Simulation summary

vdW-DF2 run on Sr2AuO2Cl (R-3m, rhombohedral) finished: elastic constant C33 = 78.94 GPa, elastic constant C44 = 12.71 GPa, Poisson's ratio (Hill average) = 0.348, longitudinal speed of sound in a polycrystal = 3.756 km/s, transverse speed of sound in a polycrystal = 1.816 km/s, elastic Debye temperature = 211.5 K
DFT (LDA) run on CaAsS3 (R-3) finished: elastic constant C33 = 31.13 GPa, elastic constant C44 = 12.12 GPa, highest zone-centre vibration of the computed cell = 410.7 cm⁻¹, Poisson's ratio (Hill average) = 0.265
DFT-PBEsol run on SrRuNiSi2 (I-4m2) finished: elastic constant C33 = 103.7 GPa, elastic constant C44 = 84.67 GPa, Drude plasma energy (mean over directions) = 3.942 eV, Drude plasma energy (in the basal plane) = 3.649 eV, Drude plasma energy (along c) = 4.471 eV, resistivity times mean free path, ρλ (mean over directions) = 17.32 10⁻¹⁶ Ω m²
DFT-PBEsol run on BeCdHgSe3 (P3m1, trigonal) finished: elastic constant C33 = 114.3 GPa, elastic constant C44 = 17.38 GPa, Poisson's ratio (Hill average) = 0.354, longitudinal speed of sound in a polycrystal = 3.545 km/s, transverse speed of sound in a polycrystal = 1.684 km/s, elastic Debye temperature = 194.4 K